Calculated properties

uncovered (110) face of tungsten, Cl atom (bonded to Si, and to W of the surface) of intact adsorbed SiMe3Cl, coverage = 0.88/nm2 by r2SCAN ΔSCF on r2SCAN+rVV10 geometries (remark: not checked against measurements; at best metastable, as a reacted form is lower) -> core-level Cl 2p3/2 binding-energy shift (relative to Cl bonded to Si in gaseous SiMe3Cl, after adding the adsorbate-free surface's work function) -0.46 eV, initial-state part of the Cl 2p3/2 shift (relative to Cl bonded to Si in gaseous SiMe3Cl, after adding the adsorbate-free surface's work function) 2.13 eV, final-state (screening) part of the Cl 2p3/2 shift (relative to Cl bonded to Si in gaseous SiMe3Cl, after adding the adsorbate-free surface's work function) -2.59 eV